First-principles data

ZrFePdSi2 [I-4m2, no. 119], Mo_Zr defect, 1 in 5
functional: PBE
a-axis length: 3.822 angstrom
lattice constant c: 10.02 angstrom
mean dopant–neighbour distance over the 16 closest atoms: 3.035 angstrom
volume change per atom: -1.375 %

WMoS3Te [P3m1, no. 156], N_S defect (site 3 of 3), 1 in 12
functional: PBE+D3(BJ)
a-axis length: 3.219 angstrom
lattice constant c: 12.42 angstrom
mean dopant–neighbour distance over the 3 closest atoms: 2.033 angstrom
volume change per atom: -1.511 %

CoFe [Cmmm, no. 65]
functional: PBEsol
a-axis length: 2.779 angstrom
unit cell dimension b: 3.990 angstrom
lattice constant c: 3.945 angstrom
density: 8.714 g cm⁻³
mean NN distance: 2.413 angstrom
separation of the closest pair of atoms: 2.413 angstrom
experiment: CoFe (phase not stated): density = 8.3 g/cm³ (Permendur, nominal 50% Co)

Si3C [R-3m], S substituting for C, 1 in 8
functional: r2SCAN
a-axis length: 3.504 angstrom
lattice constant c: 34.93 angstrom
volume change per atom: 4.476 %

SnSi4Ge5 [Cm], As substituting for Ge (site 5 of 5), 1 in 15
functional: PBEsol
a-axis length: 13.21 angstrom
unit cell dimension b: 4.023 angstrom
lattice constant c: 9.773 angstrom
mean dopant–neighbour distance over the 4 closest atoms: 2.502 angstrom
volume change per atom: -0.086 %

ordered Hf0.5Zr0.5O2 [I41/a, no. 88], Y_Zr defect, 1 in 4
functional: r2SCAN
a-axis length: 5.126 angstrom
lattice constant c: 10.43 angstrom
mean dopant–neighbour distance over the 4 closest atoms: 2.273 angstrom
volume change per atom: 2.598 %

ZnGePAs [R3m, no. 160], Al_Zn defect, 25% Al
functional: PBE
a-axis length: 4.033 angstrom
lattice constant c: 19.18 angstrom
mean dopant–neighbour distance over the 4 closest atoms: 2.446 angstrom
volume change per atom: 1.077 %

NbMoSe3Te [P3m1]
functional: r2SCAN+rVV10
a-axis length: 3.445 angstrom
lattice constant c: 13.22 angstrom

SrLaCuO4 [I4mm, no. 107], N_O defect (next to 1 Cu and 1 La), 12.5% N
functional: PBEsol
a-axis length: 3.842 angstrom
lattice constant c: 12.24 angstrom
mean dopant–neighbour distance over the 2 closest atoms: 2.156 angstrom
volume change per atom: 0.022 %

K4Na4AsPCl2 [Pm]
functional: PBEsol
a-axis length: 8.059 angstrom
unit cell dimension b: 4.887 angstrom
lattice constant c: 8.779 angstrom

ordered Zr0.25Ti0.75O2 [Pm, no. 6], Hf_Ti defect (site 1 of 3), 1 in 6
functional: PBEsol
a-axis length: 6.102 angstrom
unit cell dimension b: 3.824 angstrom
lattice constant c: 9.249 angstrom
mean dopant–neighbour distance over the 5 closest atoms: 2.003 angstrom
volume change per atom: 2.603 %

ThGaSi [I-4m2, no. 119]
functional: r2SCAN
a-axis length: 4.230 angstrom
lattice constant c: 14.34 angstrom
density: 8.537 g cm⁻³
mean NN distance: 2.658 angstrom
separation of the closest pair of atoms: 2.362 angstrom